{"formula": "electron-impact ion-pair formation from gas-phase TaCl4(OH) giving TaCl3(OH)⁺ and Cl⁻", "xc": "r2SCAN-D4//ωB97X-D3(BJ)", "remark": "not checked against measurements", "thermodynamic energy threshold E_thr at 0 K [eV]": 7.00}
{"formula": "the gas-phase ion-pair formation e⁻ + HCOOH → HOCO⁺ + H⁻ + e⁻", "case": "parent molecule: formic acid", "xc": "B2GP-PLYP-D3(BJ)//ωB97X-D3(BJ)", "remark": "not checked against measurements", "thermodynamic energy threshold E_thr at 0 K [eV]": 11.63}
{"formula": "gas-phase dissociative electron attachment e⁻ + GeCl2(py) → GeCl(py)⁻ + Cl", "case": "py: pyridine", "xc": "r2SCAN-D4//ωB97X-D3(BJ)", "remark": "not checked against measurements", "thermodynamic energy threshold E_thr at 0 K [eV]": 2.95}
{"formula": "gas-phase dissociative ionization e⁻ + ZrCl4(thf) → ZrCl3(thf)⁺ + Cl + 2 e⁻", "case": "thf: tetrahydrofuran", "xc": "B2GP-PLYP-D3(BJ)//ωB97X-D3(BJ)", "remark": "not checked against measurements", "thermodynamic energy threshold E_thr at 0 K [eV]": 10.47}
{"formula": "gas-phase dissociative electron attachment e⁻ + Mo(NtBu)(NH2)2 → Mo(NH2)2 + NtBu⁻", "xc": "B2GP-PLYP-D3(BJ)//ωB97X-D3(BJ)", "remark": "not checked against measurements; a ground state's spin is unsure", "thermodynamic energy threshold E_thr at 0 K [eV]": 4.74}
{"formula": "the gas-phase dissociative ionization e⁻ + BCl2(NMe3) → BCl2 + NMe3⁺ + 2 e⁻", "xc": "CCSD(T)//ωB97X-D3(BJ)", "remark": "not checked against measurements", "thermodynamic energy threshold E_thr at 0 K [eV]": 9.34}
{"formula": "gas-phase dissociative electron attachment e⁻ + HtBu-amd → (CH3)3CNHC(CH2)NC(CH3)3⁻ + H", "case": "parent molecule: N,N'-di-tert-butylacetamidine", "xc": "B2GP-PLYP-D3(BJ)//ωB97X-D3(BJ)", "remark": "not checked against measurements", "thermodynamic energy threshold E_thr at 0 K [eV]": 2.66}
{"formula": "gas-phase dissociative ionization e⁻ + MePO3H2 → CH3P(O)OH + OH⁺ + 2 e⁻", "case": "parent molecule: methylphosphonic acid", "xc": "CCSD(T)//ωB97X-D3(BJ)", "remark": "not checked against measurements", "thermodynamic energy threshold E_thr at 0 K [eV]": 18.08}
{"formula": "gas-phase dissociative ionization e⁻ + GaCl3(NMe3) → GaCl2(NMe3)⁺ + Cl + 2 e⁻", "xc": "ωB97M-V//ωB97X-D3(BJ)", "remark": "not checked against measurements", "thermodynamic energy threshold E_thr at 0 K [eV]": 10.87}
{"formula": "gas-phase electron-impact dissociative ionization e + C2HF → C2F⁺ + H + 2e", "case": "parent molecule: fluoroacetylene", "xc": "CCSD(T)//ωB97X-D3(BJ)", "thermodynamic energy threshold E_thr at 0 K [eV]": 16.95}
{"formula": "gas-phase electron-impact dissociative ionization FeH(CO) + e⁻ → H⁺ + Fe(CO) + 2e⁻", "xc": "r2SCAN-D4//ωB97X-D3(BJ)", "remark": "not checked against measurements; a ground state's spin is unsure", "thermodynamic energy threshold E_thr at 0 K [eV]": 16.72}
{"formula": "the gas-phase dissociative ionization e⁻ + P(OMe)2 → P(OMe) + OCH3⁺ (rearranged) + 2 e⁻", "xc": "PBE0-D3(BJ)//ωB97X-D3(BJ)", "remark": "not checked against measurements", "thermodynamic energy threshold E_thr at 0 K [eV]": 10.80}
{"formula": "gas-phase dissociative electron attachment e⁻ + SMe → H2CS⁻ + H", "case": "parent molecule: methanethiyl radical", "xc": "B2GP-PLYP-D3(BJ)//ωB97X-D3(BJ)", "remark": "not checked against measurements", "thermodynamic energy threshold E_thr at 0 K [eV]": 1.70}
{"formula": "formation of rearranged NiCl(AsH3)⁻ and neutral Cl by DEA to NiCl2(AsH3) in the gas phase", "xc": "CCSD(T)//ωB97X-D3(BJ)", "remark": "not checked against measurements", "thermodynamic energy threshold E_thr at 0 K [eV]": 1.38}
{"formula": "the gas-phase dissociative electron attachment e⁻ + SiF2Cl2 → SiFCl2⁻ + F", "xc": "CCSD(T)//ωB97X-D3(BJ)", "remark": "not checked against measurements", "thermodynamic energy threshold E_thr at 0 K [eV]": 4.04}
{"formula": "gas-phase dissociative electron attachment e⁻ + WCl5(OEt) → WCl5 + OEt⁻", "xc": "B2GP-PLYP-D3(BJ)//ωB97X-D3(BJ)", "remark": "not checked against measurements", "thermodynamic energy threshold E_thr at 0 K [eV]": 1.52}
{"formula": "gas-phase dissociative electron attachment e⁻ + InMe(NMe2)2 → InMe(NMe2)⁻ + NMe2", "xc": "r2SCAN-D4//ωB97X-D3(BJ)", "remark": "not checked against measurements", "thermodynamic energy threshold E_thr at 0 K [eV]": 0.61}
{"formula": "reaction VI4(g) + e⁻ → VI3⁻(g) + I(g)", "xc": "CCSD(T)//ωB97X-D3(BJ)", "remark": "not checked against measurements; a large triples correction", "thermodynamic energy threshold E_thr at 0 K [eV]": -1.28}
{"formula": "gas-phase dissociative ionization e⁻ + TaCl4(dmp) → TaCl3(dmp) + Cl⁺ + 2 e⁻", "case": "dmp: 3-dimethylaminopropyl", "xc": "ωB97M-V//ωB97X-D3(BJ)", "remark": "not checked against measurements", "thermodynamic energy threshold E_thr at 0 K [eV]": 16.71}
{"formula": "gas-phase dissociative electron attachment e⁻ + AlH2(OMe) → AlH2 + OCH3⁻", "xc": "r2SCAN-D4//ωB97X-D3(BJ)", "remark": "not checked against measurements", "thermodynamic energy threshold E_thr at 0 K [eV]": 3.26}
{"formula": "gas-phase electron-impact dissociative ionization Pd(CO) + e⁻ → CO⁺ + Pd + 2e⁻", "xc": "r2SCAN-D4//ωB97X-D3(BJ)", "remark": "not checked against measurements", "thermodynamic energy threshold E_thr at 0 K [eV]": 16.25}
{"formula": "gas-phase dissociative ionization e⁻ + SiH3(NMe2) → SiH3⁺ + NMe2 + 2 e⁻", "xc": "B2GP-PLYP-D3(BJ)//ωB97X-D3(BJ)", "remark": "not checked against measurements", "thermodynamic energy threshold E_thr at 0 K [eV]": 11.81}
{"formula": "dissociative electron capture by TaBr to give Ta + Br⁻ in the gas phase", "xc": "PBE0-D3(BJ)//ωB97X-D3(BJ)", "remark": "not checked against measurements; a ground state's spin is unsure; an atom's spin-orbit lowering may be too small", "thermodynamic energy threshold E_thr at 0 K [eV]": 0.38}
{"formula": "gas-phase electron-impact dissociative ionization e + WFCl5 → WFCl4⁺ + Cl + 2e", "xc": "ωB97M-V//ωB97X-D3(BJ)", "remark": "not checked against measurements", "thermodynamic energy threshold E_thr at 0 K [eV]": 10.82}
{"formula": "the gas-phase dissociative ionization e⁻ + BMe(NH2)2 → BMe(NH2) + NH2⁺ + 2 e⁻", "xc": "B2GP-PLYP-D3(BJ)//ωB97X-D3(BJ)", "remark": "not checked against measurements", "thermodynamic energy threshold E_thr at 0 K [eV]": 16.47}
{"formula": "gas-phase dissociative electron attachment e⁻ + SnH3(NHMe) → SnH2(NHMe) + H⁻", "xc": "PBE0-D3(BJ)//ωB97X-D3(BJ)", "remark": "not checked against measurements", "thermodynamic energy threshold E_thr at 0 K [eV]": 2.31}
{"formula": "EI fragmentation of gaseous Fe(CO) to Fe⁺ (Fe(CO) + e⁻ → Fe⁺ + CO + 2e⁻)", "xc": "PBE0-D3(BJ)//ωB97X-D3(BJ)", "remark": "not checked against measurements; a ground state's spin is unsure; the neutral has a lower form", "thermodynamic energy threshold E_thr at 0 K [eV]": 8.22}
{"formula": "gas-phase electron-impact dissociative ionization e + MoFCl5 → MoCl5⁺ + F + 2e", "xc": "r2SCAN-D4//ωB97X-D3(BJ)", "remark": "not checked against measurements", "thermodynamic energy threshold E_thr at 0 K [eV]": 12.14}
{"formula": "gas-phase dissociative ionization e⁻ + Hf(OEt)3 → Hf(OEt)2 + OEt⁺ (rearranged) + 2 e⁻", "xc": "B2GP-PLYP-D3(BJ)//ωB97X-D3(BJ)", "remark": "not checked against measurements", "thermodynamic energy threshold E_thr at 0 K [eV]": 11.18}
{"formula": "the gas-phase dissociative electron attachment e⁻ + GaCl(NH2) → GaCl + NH2⁻", "xc": "ωB97M-V//ωB97X-D3(BJ)", "remark": "not checked against measurements", "thermodynamic energy threshold E_thr at 0 K [eV]": 0.62}
{"formula": "the gas-phase dissociative ionization e⁻ + RhCp(NCMe) → RhCp + MeCN⁺ + 2 e⁻", "case": "NCMe: acetonitrile", "xc": "r2SCAN-D4//ωB97X-D3(BJ)", "remark": "not checked against measurements", "thermodynamic energy threshold E_thr at 0 K [eV]": 13.05}
{"formula": "dissociation of an isolated CH3CHF molecule into CH3CH and F⁻ upon capture of a free electron", "case": "parent molecule: 1-fluoroethyl radical", "xc": "ωB97M-V//ωB97X-D3(BJ)", "remark": "not checked against measurements; a ground state's spin is unsure", "thermodynamic energy threshold E_thr at 0 K [eV]": 1.91}